According to MACE-MPA-0+D3(BJ) (machine-learned potential), W3MoTeSe7 (Pm) (-1.5% biaxial strain in the (001) plane) has a mean atomic volume of 20.7 A^3/atom.

According to DFT-r2SCAN, FeCoPt2 (Cmmm) has a net magnetization of 1.50 Bohr magnetons per atom.